the reaction MoCl5(g) + 5/4 N2H4(g) → Mo(s) + 5/4 N2(g) + 5 HCl(g)
functional: rev-vdW-DF2
remark: this method missed its lab check, putting depositions too far uphill
reaction energy without zero-point or thermal corrections: 0.40 eV
free energy of reaction, ΔG_r, at 200 °C and a partial pressure of 1 bar for each gas: -2.69 eV
free energy of reaction, ΔG_r, at 300 °C and a partial pressure of 1 bar for each gas: -3.21 eV
free energy of reaction, ΔG_r, at 400 °C and a partial pressure of 1 bar for each gas: -3.73 eV